Simulation summary

compound, symmetry, theory, result
HfN2Zr3(20-21) slab, P-3m1, r²SCAN, surface formation energy 1.72 J/m^2
As2Ge3Te6, R-3m, r2SCAN+D4, V/N 27.2 Å³ per atom